First-principles data

- TiWO4 in #65, -1% uniaxial strain parallel to [001]: DFT (PBEsol) longest distance from Ti to its first shell of neighbours 1.995 Å, mean transverse strain 0.310 %